Computed values

[PBE0] Cs2TlTiBr6 (I4/mmm) (remark: doubtful): calculated largest spacing between adjacent energy levels near the Fermi level = 3.300 eV, calculated E_LUMO − E_HOMO = 3.300 eV